Calculated properties

C15 MgZn2 (Fd-3m) | SevenNet-0 (machine-learned potential) | lowest optical phonon frequency at Γ (imaginary shown as negative): 62.12 1/cm
monoclinic Zr4GeAs7 (Pm, monoclinic) | PET-MAD-S 1.6 (machine-learned potential) | lowest optical phonon frequency at Γ (imaginary shown as negative): 83.84 1/cm